We ran RPBE + harmonic transition-state theory on rescaled rev-vdW-DF2 geometries and vibrations on S diffusion into the Al-terminated RuAl(100) surface (S areal density 1.4 nm⁻², from the energetically preferred site in the top 2.15 Å to that 2.15–4.3 Å below the surface) (remark: not checked against measurements; a host atom moved far off its site; metastable, as a structure with a displaced host atom lies over 1 eV lower; the saddle leads to a state with a displaced host atom) and found that its decimal logarithm of the rate constant k in reciprocal seconds at 200 °C is 1.6, its decimal logarithm of the rate constant k in reciprocal seconds at 300 °C is 3.5 and its decimal logarithm of the rate constant k in reciprocal seconds at 400 °C is 4.9.